| compound | symmetry | functional | result |
|---|---|---|---|
| Mo5W2C7 | P-6m2 | DFT (PBEsol) | elastic tensor component C33 918.8 GPa; elastic tensor component C44 288.9 GPa; Poisson's ratio from the Hill-averaged bulk and shear moduli 0.214 |
| Ga3WHf2 | R-3m | DFT (PBEsol) | elastic tensor component C33 291.7 GPa; elastic tensor component C44 108.2 GPa; highest Γ-point phonon frequency of the simulation cell 325.3 cm⁻¹; Poisson's ratio from the Hill-averaged bulk and shear moduli 0.261; polycrystalline longitudinal sound velocity 4.754 km/s; S-wave velocity of the polycrystalline material 2.706 km/s |
| Ga2Zn2MgBa | P-3m1 | DFT (PBEsol) | elastic tensor component C33 83.45 GPa; elastic tensor component C44 28.39 GPa; Poisson's ratio from the Hill-averaged bulk and shear moduli 0.237; polycrystalline longitudinal sound velocity 4.173 km/s; S-wave velocity of the polycrystalline material 2.449 km/s; Debye characteristic temperature from elastic data 290.6 K |
| NiAs-type NiTe | P63/mmc | DFT (PBEsol) | elastic tensor component C33 176.9 GPa; elastic tensor component C44 30.86 GPa; Poisson's ratio from the Hill-averaged bulk and shear moduli 0.358; polycrystalline longitudinal sound velocity 4.390 km/s; S-wave velocity of the polycrystalline material 2.064 km/s; Debye characteristic temperature from elastic data 265.5 K |
| AlMo2W | P4_2/mmc | DFT (r2SCAN) | elastic tensor component C33 496.5 GPa; elastic tensor component C44 115.2 GPa; Poisson's ratio from the Hill-averaged bulk and shear moduli 0.266; polycrystalline longitudinal sound velocity 6.256 km/s; S-wave velocity of the polycrystalline material 3.535 km/s; Debye characteristic temperature from elastic data 472.5 K |
| PbLi2GeCl6 | R3 | DFT (PBEsol) | elastic tensor component C33 27.12 GPa; elastic tensor component C44 9.11 GPa; Poisson's ratio from the Hill-averaged bulk and shear moduli 0.314; polycrystalline longitudinal sound velocity 2.899 km/s; S-wave velocity of the polycrystalline material 1.511 km/s; Debye characteristic temperature from elastic data 176.3 K |
| Pd4Te | P-42_1c | DFT (PBEsol) | elastic tensor component C33 165.6 GPa; elastic tensor component C44 37.40 GPa; Poisson's ratio from the Hill-averaged bulk and shear moduli 0.408; polycrystalline longitudinal sound velocity 4.235 km/s; S-wave velocity of the polycrystalline material 1.671 km/s; Debye characteristic temperature from elastic data 220.8 K |
| AgNiLaSi2 | P4/nmm | DFT (PBEsol) | elastic tensor component C33 195.5 GPa; elastic tensor component C44 86.79 GPa; Poisson's ratio from the Hill-averaged bulk and shear moduli 0.260; polycrystalline longitudinal sound velocity 5.570 km/s; S-wave velocity of the polycrystalline material 3.170 km/s; Debye characteristic temperature from elastic data 406.1 K |